oxidation of the Si–Si bond in the silicon cluster model SiF₃-SiH(SiH₃)₂ by HO₂⁻ in aqueous solution, 3 further explicit waters, etchant at 1 mol/L, multistep oxidation by r2SCAN-D4/SMD//B3LYP-D4 (remark: this method missed its lab check) => G(reactant complex) − G(separated reactants) at 25 °C 13.8 kJ mol⁻¹, relative Gibbs energy of the intermediate adduct (25 °C, separated reactants taken as zero) -62.6 kJ mol⁻¹, G(TS2) − G(separated reactants) for Si–O bond making, Si–Si and O–O bond breaking and H transfer at 25 °C -63.6 kJ mol⁻¹, free energy of the product complex with respect to the isolated reactants at 25 °C -573.0 kJ mol⁻¹